DFT-PBEsol run on Y3ScSi6N8O6 (Cm) finished: average distance between Y and its 9 nearest neighbours = 2.534 Å, average distance between Sc and its 9 nearest neighbours = 2.463 Å